With HSE06-D3(BJ)//r²SCAN+rVV10, we obtain for the reaction O-SiCl3* + H2O2 → O-SiCl2(OOH)* + HCl (co-reactant's ligand exchange; following O-H* + SiCl4 → O-SiCl3* + HCl; the grafted Si is bonded to one O of the surface) on α-cristobalite SiO2(101) with 4.9 single silanols per nm² (1.63 nm² cell) (remark: not checked against measurements) an energy of adsorption of the unreacted species (exothermic taken as negative) of -0.61 eV, a ΔE_rxn (separated reactants → separated products) of 0.04 eV, a reaction energy at the best site found, after byproduct desorption and relative to the separated reactants of -0.23 eV, an E(adsorbed products before desorption) − E(separated reactants) of -0.45 eV and a volatile by-product desorption energy of 0.49 eV.

With rev-vdW-DF2//r²SCAN+rVV10, we obtain for the etch step F2(g) → F (on the site's neighbour Si) + F (on the site's own Si), with the surface's Si-Si (the named bond) parted (the first reaction of F2 near the Si-Si chain bond of (*Si)(*SiH)2SiH) on Si(110):H (1 H per top Si) (1.25 nm² surface cell) (remark: not checked against measurements; a state is metallic, and so sensitive to the k-mesh; a state may be no true minimum; a structure isn't fully relaxed) an adsorption energy of the pre-reaction complex (negative if exothermic) of -0.17 eV.